Computed values

Q: What does DFT (r2SCAN) give for Ru substituting for Os in Li4OsH6 in R-3c (1 in 4)?
A: The unit-cell parameter a is 8.173 Å, the lattice constant c is 10.03 Å, the mean distance between the dopant and its 6 nearest neighbours is 1.710 Å and the lattice volume change on a per-atom basis is -1.184 %.

Q: What does DFT-PBEsol give for MnNi₂Al₄ in R3̄m?
A: The unit-cell parameter a is 4.040 Å and the lattice constant c is 19.51 Å.